Calculated properties

- Ag₄Fe₅O₁₀ (space group P1̄, #2): r²SCAN+U density 5.91 g/cm³, energy above competing phases 55 meV/atom, states at Fermi level 0.33 per eV per atom